Calculated properties

| Crystal | Space group | System | Method | Remark | Result |
|---|---|---|---|---|---|
| Cd5ZnS2Se4 | P31m | - | r²SCAN | - | enthalpy of formation -0.78 eV/atom |
| rock-salt HfC | Fm-3m | - | optB88-vdW | - | density of states N(E) averaged over approximately E<sub>F</sub> ± 0.4 eV 0.140 states/eV per atom |
| delafossite CoPdO<sub>2</sub> | #166 | Nb at the Pd position (Nb<sub>Pd</sub>), 1 in 7 | r2SCAN+rVV10 | - | substitutional energy -1.74 eV |
| orthorhombic CoMn<sub>5</sub> | #65 | - | GGA-PBEsol | doubtful | wavenumber of the lowest-lying optical phonon at the Brillouin zone centre (negative if imaginary) 164.5 cm^-1 |
| rhombohedral BaO<sub>2</sub>F | #160 | - | HSE06 | doubtful: the cells may be in different spin or electronic states, so their differences needn't come from the stated change | density of states N(E) averaged over approximately E<sub>F</sub> ± 0.4 eV 0.716 states/eV per atom |
| NbV2W3Mo6 | Cmmm | (010) surface, 4.7 Å film | MS-PBEl | - | E<sub>vac</sub> − E<sub>F</sub> 3.83 eV |
| tetragonal Ga<sub>3</sub>V(100) surface | #139 | 7.4 Å film | GGA-PBEsol | - | density of states N(E) averaged over approximately E<sub>F</sub> ± 0.2 eV 0.778 states/eV per atom |
| tetragonal Cu<sub>2</sub>W<sub>5</sub>Ti | #115 | - | r²SCAN | - | volume per atom 14.9 Å³/atom |
| t-zirconia | - | Te at the Zr position (Te<sub>Zr</sub>), 1 in 8 | GGA-PBEsol | - | substitutional energy 8.05 eV |
| hexagonal Fe<sub>6</sub>SiGe<sub>2</sub>(10-10) surface | #189 | 5.6 Å film | GGA-PBEsol | - | total magnetic moment per atom 1.44 μB/atom |
| tetragonal AgHfGe<sub>2</sub> | #129 | - | rMGGAC | - | density of states N(E) averaged over approximately E<sub>F</sub> ± 0.2 eV 0.375 states/eV per atom |
| CaF2-type cobalt disilicide | - | W at the Si position (W<sub>Si</sub>), 1 in 16 | LDA | doubtful: it includes the strain energy of another functional's geometry | substitutional energy 1.07 eV |
| orthorhombic GaCu<sub>2</sub>CaGe | #44 | - | HSE03 | - | computed bandgap energy 0.00 eV |
| orthorhombic CsPO<sub>2</sub>H<sub>2</sub> | #62 | Si at the P position (Si<sub>P</sub>), 1 in 8 | GGA-PBEsol | - | total magnetization of the cell 1 μ_B; largest local spin magnetic moment μ<sub>spin</sub> 0.216 μ_B |
| cubic ZnNi<sub>3</sub>C | #221 | - | r²SCAN | - | a-axis lattice constant 3.732 Å |
| orthorhombic PdZrSi | #62 | neutral missing Si atom (v<sub>Si</sub>), 24-atom cell, from the pure elements | PET-OMat-S+D3(BJ) (machine-learned potential) | - | formation enthalpy 3.44 eV |